DFT results

compound & system & theory & remark & C_Q(¹⁷O) [MHz] \\
\hline
amorphous In-Ga oxide (In:Ga = 1:2) & O atom (bonded to 2 Ga at 1.81 to 1.86 Å), defect-free, quenched sample 8 & r2SCAN with semicore states & such values missed their lab check; a learned potential made the glass & 4.41 \\
amorphous In-Zn-O with In:Zn = 5:1 & O atom (bonded to 3 In and 1 Zn; 2.85 Å from the defect) at an O vacancy with one H 2.3 Å away (charge -1; as H on metal; the missing O was bonded to 1 In and 2 Zn; the metals nearest to the vacant site are Zn at 1.5 Å, Zn at 1.6 Å, In at 1.8 Å, In at 3.0 Å and In at 3.7 Å) & LAK on r2SCAN geometries & such values missed their lab check; a learned potential made the glass; it may ionize in a larger cell; metals trap two of the electrons, and in HSE06 such forms are almost never as stable as charge +1 & 1.54 \\